Computed values

GGA-PBE gives a (010)-oriented surface of Fe2Co [Fmmm, No. 69] (10.1 Å film) an average nearest-neighbor distance ⟨d_NN⟩ of 2.429 angstrom, a geometric slab thickness excluding atomic radii of 8.108 angstrom and a minimum interatomic distance of 2.376 angstrom.

GGA-PBEsol gives a (10-10)-oriented surface of hexagonal close-packed aluminum (4.9 Å film) an average nearest-neighbor distance ⟨d_NN⟩ of 2.737 angstrom, a geometric slab thickness excluding atomic radii of 2.463 angstrom and a minimum interatomic distance of 2.737 angstrom.

GGA-PBEsol gives a (11-20)-oriented surface of Cd2AsI [R3m, No. 160] (9.0 Å film) an average nearest-neighbor distance ⟨d_NN⟩ of 2.634 angstrom, a geometric slab thickness excluding atomic radii of 7.664 angstrom and a minimum interatomic distance of 2.516 angstrom.

r²SCAN predicts that a (001)-oriented surface of α-PbO2-type tin dioxide [Pbcn, No. 60] (10.5 Å film) has an average nearest-neighbor distance ⟨d_NN⟩ of 2.015 angstrom, a geometric slab thickness excluding atomic radii of 9.689 angstrom and a minimum interatomic distance of 1.966 angstrom.